DFT results

We ran DFT (r2SCAN) on Al2Ga3B3P8 in P222, #16 and found that its average electron effective mass is 0.38 m_0.
We ran DFT-PBEsol on the FeLiN(100) surface in Pmn21, #31 (4.3 Å thick layer) (remark: doubtful) and found that its CBM depth below vacuum is 3.4 eV.